Simulation summary

r2SCAN gives Mo3WRh8 (space group Cm) a density of states within about 0.4 eV of the Fermi level of 0.735 states/eV per atom and an energy of mixing from MoRh2 and WRh2 in the Cmcm structure of -0.065 meV/atom. r2SCAN gives In₂ZrI₆ (space group R3̄) (remark: doubtful: it includes the strain energy of another functional's geometry) a formation energy of -1.0 eV per atom. PBEsol gives the (10-10) surface of Ba3MnSb2O6 (space group P-3m1) (15.0 Å film) a mean distance to the nearest neighbour of 2.184 Å, a distance between the film's outermost nuclei of 13.69 Å and a shortest distance between two atoms of 1.782 Å. PBEsol gives Heusler TiCo₂Al a volume of 12 Å³ per atom. r2SCAN predicts that the BaZnGe (112̄0) surface (space group P6₃/mmc) (thickness t = 6.6 Å) has a density of states within about 0.2 eV of the Fermi level of 0.508 states/eV per atom. r2SCAN predicts that Ta₂Ru₃ (space group I4/mmm) has a lattice constant a of 3.169 Å, a lattice constant c of 15.61 Å, a density of 14.09 g/cm³, a mean distance to the nearest neighbour of 2.628 Å and a mean distance from Ta to its 8 nearest neighbours of 2.686 Å. HSE06 predicts that the WPt₅ (100) surface (space group Cmmm) (thickness t = 5.8 Å) has a density of states within about 0.2 eV of the Fermi level of 0.577 states/eV per atom. vdW-DF-cx gives substitutional Ag on the Ni site in Ti₂Pt₂NiCuAl₂ (space group P4̄m2) (sublattice concentration 1/4) a density of states within about 0.4 eV of the Fermi level of 0.585 states/eV per atom. PBEsol gives substitutional As on the Se site (next to 4 Mg) in Mg₂HgZn₂Se₅ (space group I4̄m2) (sublattice concentration 1/25) a substitution energy of 2.9 eV. r2SCAN gives Hf₃Ag₂ (space group I4/mmm) a volume of 20 Å³ per atom. r2SCAN+rVV10 predicts that a neutral missing Co atom (site 2 of 4) in TaNbW₂Co₈ (space group P3m1) (simulation box of 36 atoms) has a density of states within about 0.4 eV of the Fermi level of 1.044 states/eV per atom, a spin polarisation near the Fermi level of -28.46 %, a net spin moment of the cell of 39.82 μB and a largest spin moment on one atom of 1.754 μB. TASK predicts that a neutral Mg self-interstitial in SrMg₄In₈ (space group C2/m) (simulation box of 26 atoms) has a density of states within about 0.4 eV of the Fermi level of 0.361 states/eV per atom. PBEsol+DMFT gives Ta₅Mo₂ (space group C2/m) a largest lasting moment of a d shell in the paramagnet of 0.044 μB, a largest instantaneous moment of a d shell of 1.707 μB and a mass enhancement of the quasiparticles of 1.021. WC gives the Ba₂PtAl (112̄0) surface (space group R3m) (thickness t = 4.4 Å) a surface energy of 0.6 J/m². r2SCAN+SOC gives Pd₁₀ZnAg (space group C2/m) a formation energy of -0.1 eV per atom. LC-ωPBE gives In₂Ga₃Al₂N₇ (space group Cm) a theoretical widest gap near the Fermi level of 7.597 eV and a theoretical gap between filled and empty levels of 7.597 eV.